low-cristobalite SiO2(101) (single-silanol coverage: 4.9 nm⁻²), band of the Si-O stretch of OH bonded to Si and Zr (one mode per cell) at the reacting site after the step O-SiMe3* + ZrCl4 → O-ZrCl3* + SiMe3Cl (earlier: SiMe3(NMe2) binds at O-H and loses NMe2 as HNMe2), 1.6 nm² per periodic cell by PBEsol (remark: not checked against measurements; the product may have lower forms; less sure, as it couples to atoms that were held; rough, from few k-points) -> IR intensity per cell summed over both in-plane directions 480 km/mol